formula; symmetry; functional; interband ε2 averaged over 800–2500 nm
ZrZnIn; Amm2, #38; DFT-r2SCAN; 33